Computed values

PBE0-D3(BJ)//ωB97X-D3(BJ) predicts that the gas-phase ion-pair formation e⁻ + SeHPh → SeH⁻ + Ph⁺ + e⁻ (remark: not checked against measurements) has a 0 K thermochemical threshold energy of 9.31 eV.